First-principles data

crystal; space group; method; K_0 [GPa]
lead nickel bromide (PbNi2Br6); P-31m, trigonal; DFT (LDA); 29